First-principles data

hexagonal La2O3 in P-3m1, vacancy of La, charge 0, spin 1/2, about C1 symmetry, nucleus: La with 7 O at 2.27 to 2.86 Å, 3.35 Å from the atom with the most spin / hybrid DFT (HSE06) (remark: a lower, rearranged state exists; the state is in doubt; the isotropic part lacks core polarization) / isotropic hyperfine constant a_iso of ¹³⁹La 9.98 MHz / anisotropic HF constant b of ¹³⁹La (defined by A∥ = a + 2b) 9.89 MHz
monoclinic HfO2 in P21/c, La on Hf's site, charge +1, spin 1, about C1 symmetry, nucleus: La with 7 O at 2.31 to 2.42 Å, part of the defect, 2.34 Å from the atom with the most spin / DD-PBE0 on HSE06 geometries (remark: a lower, rearranged state exists; the isotropic part lacks core polarization) / isotropic hyperfine constant a_iso of ¹³⁹La 92.8 MHz / anisotropic HF constant b of ¹³⁹La (defined by A∥ = a + 2b) -17.4 MHz